Calculations on MgCr2O4 (Fd-3m) with r2SCAN+SOC yield a magneto-crystalline anisotropy energy density K_MCA of 0.081 MJ/m³ and a MAE of 0.018 meV per magnetic atom.

With r2SCAN+SOC, we obtain for CrNi5Pd2 (I4/mmm) a magneto-crystalline anisotropy energy density K_MCA of -0.20 MJ/m³ and a MAE of -0.020 meV per magnetic atom.

Calculations on La2MnNi2 (Immm) with r2SCAN+SOC yield a magneto-crystalline anisotropy energy density K_MCA of 0.38 MJ/m³ and a MAE of 0.25 meV per magnetic atom.

With r2SCAN+SOC, we obtain for Zr2Mn2Si2C (C2/m) a magneto-crystalline anisotropy energy density K_MCA of 0.60 MJ/m³ and a MAE of 0.18 meV per magnetic atom.

With r2SCAN+SOC, we obtain for Sc2Co2In (Cmmm) a magneto-crystalline anisotropy energy density K_MCA of 0.086 MJ/m³, a MAE of 0.024 meV per magnetic atom, a magnetocrystalline anisotropy field μ₀H_A of 0.88 T, a κ (magnetic hardness) of 1.34 and a theoretical maximum energy product of 12 kJ/m³.

Calculations on V2PtGa (P4/mmm) with r2SCAN+SOC yield a magneto-crystalline anisotropy energy density K_MCA of -0.77 MJ/m³ and a MAE of -0.14 meV per magnetic atom.

With r2SCAN+SOC, we obtain for NbV2Fe3 (P4/mmm) a magneto-crystalline anisotropy energy density K_MCA of -0.11 MJ/m³ and a MAE of -0.011 meV per magnetic atom.

Calculations on Zr3Mn2In (P4/mmm) with r2SCAN+SOC yield a magneto-crystalline anisotropy energy density K_MCA of -0.0090 MJ/m³ and a MAE of -0.0034 meV per magnetic atom.

Calculations on L10 CrPt with r2SCAN+SOC yield a magneto-crystalline anisotropy energy density K_MCA of -12.9 MJ/m³ and a MAE of -2.3 meV per magnetic atom.

Calculations on CrRhPt (I4mm) with r2SCAN+SOC yield a magneto-crystalline anisotropy energy density K_MCA of 1.82 MJ/m³ and a MAE of 0.48 meV per magnetic atom.

Calculations on Ti3Fe8In (R3m) with r2SCAN+SOC yield a magneto-crystalline anisotropy energy density K_MCA of -0.16 MJ/m³ and a MAE of -0.018 meV per magnetic atom.

With r2SCAN+SOC, we obtain for Ta3Fe2 (P4/mmm) a magneto-crystalline anisotropy energy density K_MCA of -0.014 MJ/m³ and a MAE of -0.0033 meV per magnetic atom.

Calculations on Cr3GaC2 (P63/mmc) with r2SCAN+SOC yield a magneto-crystalline anisotropy energy density K_MCA of -0.28 MJ/m³ and a MAE of -0.038 meV per magnetic atom.

With r2SCAN+SOC, we obtain for TiFe6Ga6 (Immm) a magneto-crystalline anisotropy energy density K_MCA of 0.074 MJ/m³, a MAE of 0.014 meV per magnetic atom, a magnetocrystalline anisotropy field μ₀H_A of 0.21 T, a κ (magnetic hardness) of 0.34 and a theoretical maximum energy product of 114 kJ/m³.

Calculations on KFe(SeO4)2 (C2/m) with r2SCAN+SOC yield a magneto-crystalline anisotropy energy density K_MCA of 0.087 MJ/m³ and a MAE of 0.098 meV per magnetic atom.

With r2SCAN+SOC, we obtain for NbCoRu2 (P4/mmm) a magneto-crystalline anisotropy energy density K_MCA of 0.25 MJ/m³ and a MAE of 0.086 meV per magnetic atom.

Calculations on Ti3CoPd2 (P4/mmm) with r2SCAN+SOC yield a magneto-crystalline anisotropy energy density K_MCA of -0.17 MJ/m³ and a MAE of -0.046 meV per magnetic atom.

With r2SCAN+SOC, we obtain for MgMnCo2C (P4/mmm) a magneto-crystalline anisotropy energy density K_MCA of -1.15 MJ/m³ and a MAE of -0.14 meV per magnetic atom.

Calculations on A-gadolinium sesquioxide with r2SCAN+SOC yield a magneto-crystalline anisotropy energy density K_MCA of 0.094 MJ/m³ and a MAE of 0.021 meV per magnetic atom.

With r2SCAN+SOC, we obtain for NbMnSi (Pnma) a magneto-crystalline anisotropy energy density K_MCA of 0.014 MJ/m³ and a MAE of 0.0036 meV per magnetic atom.

With r2SCAN+SOC, we obtain for FeCoB2 (Pmc21) a magneto-crystalline anisotropy energy density K_MCA of 0.068 MJ/m³ and a MAE of 0.013 meV per magnetic atom.

Calculations on TiFeP (P-62m) with r2SCAN+SOC yield a magneto-crystalline anisotropy energy density K_MCA of -0.26 MJ/m³ and a MAE of -0.060 meV per magnetic atom.

With r2SCAN+SOC, we obtain for V2CrGe6 (C222) a magneto-crystalline anisotropy energy density K_MCA of 0.017 MJ/m³ and a MAE of 0.014 meV per magnetic atom.

Calculations on Sc4Co2In5 (P2/m) with r2SCAN+SOC yield a magneto-crystalline anisotropy energy density K_MCA of 0.038 MJ/m³ and a MAE of 0.027 meV per magnetic atom.